First-principles data

Calculations on V2WMoS8 [P-6m2, No. 187] (biaxial ε∥ = -0.75%, (0001) plane) with DFT-LDA yield a density of states within about 0.4 eV of the Fermi energy of 0.386 states/eV per atom and a largest local spin magnetic moment μ_spin of 0.001 μB.

Calculations on Ni8SiGe3 [P-6m2, No. 187] with DFT-LDA yield a density of states within about 0.4 eV of the Fermi energy of 0.563 states/eV per atom.